With PBEsol, we obtain for Cd$_{3}$Ge$_{3}$Ni$_{4}$ (No. 10) (at a pressure of 20 GPa) a mean atomic volume of 13.6 Å^3/atom. Calculations on Ga$_{3}$N$_{2}$P (No. 156) with PBEsol yield a mean atomic volume of 14.0 Å^3/atom. With PBEsol, we obtain for SnSiO4 (P2) a mean atomic volume of 14.0 Å^3/atom. Calculations on MnPt5Ni6 (P4/mmm) (+1% biaxial strain in the (001) plane) with r2SCAN yield a mean atomic volume of 13.1 Å^3/atom.